Simulation summary

When tetragonal Sr2Ca2Sb2S in I4/mmm is calculated with r2SCAN-L, the electron effective mass is 0.30 m₀.

We ran MGGAC on Be4Br6ICl in P1 (remark: doubtful) and found that its electron effective mass is 0.94 m₀.

We ran DFT-PBEsol on rhombohedral Ga4Al3PAs6 in R3m and found that its electron effective mass is 0.06 m₀.

When K2Ta2SeS3 in P3m1 is calculated with SCAN+rVV10, the electron effective mass is 0.77 m₀.

When CsIF6 in R-3m is calculated with PBEsol+D3(BJ) (remark: doubtful), the electron effective mass is 2.24 m₀.

When monoclinic PtSeSO8 in Cm is calculated with rVV10 (remark: doubtful: it relaxed to a cell whose proportions differ from the given one's by over 8%), the electron effective mass is 2.04 m₀.

When cubic Mg3BeSe4 in P-43m is calculated with DFT-r2SCAN, the electron effective mass is 0.22 m₀.

When Hf2TiSe4S2 in P-1 is calculated with HSE03 (remark: doubtful), the electron effective mass is 0.56 m₀.

When trigonal ZrSn2S5Se in P3m1 is calculated with GLLB-SC, the electron effective mass is 0.57 m₀.

When Sc2SeS2 in Fdd2 is calculated with DFT-r2SCAN (remark: doubtful), the electron effective mass is 0.47 m₀.

We ran DFT-r2SCAN on rhombohedral ZnAlAsTe in R3m and found that its electron effective mass is 0.13 m₀.

When rhombohedral Na2MgHgF6 in R3 is calculated with DFT-r2SCAN, the electron effective mass is 0.67 m₀.

When trigonal SnHgS2 in P3m1 is calculated with r2SCAN+SOC (remark: doubtful: it relaxed to a cell whose proportions differ from the given one's by over 8%), the electron effective mass is 0.49 m₀.

We ran DFT-PBEsol on triclinic Ge4RuP4 in P1 (remark: doubtful) and found that its electron effective mass is 0.22 m₀.

When rhombohedral Ca2BiSbO6 in R-3 is calculated with r2SCAN+D3(BJ)-ATM, the electron effective mass is 0.60 m₀.

We ran DFT-HSE06 on tetragonal ZnAl2SnP4 in I-42m and found that its electron effective mass is 0.48 m₀.

We ran PBEsol+D3(BJ) on orthorhombic Mg2ZnSTe2 in Imm2 and found that its electron effective mass is 0.19 m₀.

We ran DFT (LDA) on rhombohedral ScIn2Ga2N5 in R3m and found that its electron effective mass is 0.14 m₀.

When triclinic ScAsSSe3 in P1 is calculated with TM, the electron effective mass is 0.62 m₀.

We ran DFT (LDA) on trigonal Ba3HfZrTiO9 in P3m1 and found that its electron effective mass is 0.64 m₀.

We ran HISS+SOC on Zn2SnSe4 in P-42m and found that its electron effective mass is 0.18 m₀.

We ran DFT-r2SCAN on orthorhombic K2CaTe2 in Ibam and found that its electron effective mass is 0.32 m₀.

When orthorhombic ordered Ba0.75Ca0.25S in Cmmm is calculated with DFT (LDA) (remark: doubtful), the electron effective mass is 0.41 m₀.

When monoclinic CsLiMgS2 in C2/m is calculated with DFT (LDA), the electron effective mass is 0.32 m₀.

We ran DFT-r2SCAN on orthorhombic BaAl2Te4 in Cccm and found that its electron effective mass is 0.34 m₀.

When Ga3BP3Bi in Amm2 is calculated with DFT-r2SCAN, the electron effective mass is 0.19 m₀.

When rhombohedral Ca2AuO2Cl in R-3m is calculated with DFT-PBEsol, the electron effective mass is 0.54 m₀.

When tetragonal Rb2VF4 in I4/mmm is calculated with r2SCAN+D3(BJ), the electron effective mass is 0.51 m₀.

We ran optB88-vdW on trigonal RbNaAg2Te2 in P-3m1 and found that its electron effective mass is 0.09 m₀.

We ran N12-SX on cubic HgPb3S4 in P-43m and found that its electron effective mass is 0.26 m₀.

When tetragonal LuSc3S4F4 in I4mm is calculated with MVS, the electron effective mass is 0.49 m₀.

When triclinic Na2InSbI3Br3 in P1 is calculated with rev-vdW-DF2, the electron effective mass is 0.67 m₀.